[DFT-r2SCAN] SmPt₃Zn₂ (space group No. 191): density = 13.71 g/cm³, energy above competing phases = 14 meV/atom, states at Fermi level = 0.42 per eV per atom
[r2SCANh] In₃₁SbO₄₈ (space group No. 146), spin polarization neglected: density = 7.28 g/cm³
[DFT-r2SCAN] AgMg₂InSe₄ (space group No. 31): density = 4.48 g/cm³, energy above competing phases = 7 meV/atom, cohesive energy = 3.35 eV/atom
[DFT-r2SCAN] Ca₂Pt₈P (space group No. 38): density = 14.03 g/cm³, energy above competing phases = -28 meV/atom, cohesive energy = 5.59 eV/atom, states at Fermi level = 0.39 per eV per atom
[DFT-r2SCAN] B-Nb₂O₅: density = 5.22 g/cm³, energy above competing phases = -75 meV/atom, cohesive energy = 6.73 eV/atom [measured: density 5.29 g/cm³ (B, X-ray); Nb2O5 (phase not stated): cohesive energy 6.79 eV per atom]
[DFT-r2SCAN] Ca₂Zn₁₅Al₂ (space group No. 166): density = 6.11 g/cm³, energy above competing phases = 18 meV/atom, cohesive energy = 1.97 eV/atom, states at Fermi level = 0.22 per eV per atom
[DFT-r2SCAN] Mg₂VO₄Cl (space group No. 57): density = 2.79 g/cm³, energy above competing phases = 46 meV/atom, cohesive energy = 5.26 eV/atom
[DFT-r2SCAN] ZrReSi (space group No. 189): density = 10.56 g/cm³, cohesive energy = 6.80 eV/atom, states at Fermi level = 0.24 per eV per atom
[DFT-r2SCAN] Sc₃SbS (space group No. 15): density = 4.39 g/cm³, energy above competing phases = 117 meV/atom, cohesive energy = 4.79 eV/atom, states at Fermi level = 0.72 per eV per atom
[r2SCAN+rVV10] CuHg₂BS₄ (space group No. 82): density = 6.61 g/cm³, energy above competing phases = 34 meV/atom, cohesive energy = 3.33 eV/atom
[DFT-r2SCAN] Fe7Co4Ga (space group P-1): density = 8.27 g/cm³, energy above competing phases = 53 meV/atom, cohesive energy = 4.67 eV/atom, states at Fermi level = 0.42 per eV per atom
[DFT-r2SCAN] Ta₄CN₃ (space group No. 221): density = 15.04 g/cm³, energy above competing phases = 284 meV/atom, cohesive energy = 7.63 eV/atom, states at Fermi level = 0.39 per eV per atom
[DFT-r2SCAN] Ti3Si (space group P63/mmc): density = 4.61 g/cm³, energy above competing phases = 59 meV/atom, cohesive energy = 5.14 eV/atom, states at Fermi level = 0.82 per eV per atom
[DFT-r2SCAN] Ca4Al15 (space group R-3m): density = 2.50 g/cm³, energy above competing phases = 107 meV/atom, cohesive energy = 3.40 eV/atom, states at Fermi level = 0.45 per eV per atom
[DFT-r2SCAN] TiPd₁₅B₈ (space group No. 8): density = 9.36 g/cm³, energy above competing phases = 109 meV/atom, cohesive energy = 5.09 eV/atom, states at Fermi level = 0.28 per eV per atom
[DFT-r2SCAN] Ni₄SiB (space group No. 62): density = 7.82 g/cm³, energy above competing phases = 24 meV/atom, cohesive energy = 5.29 eV/atom, states at Fermi level = 0.49 per eV per atom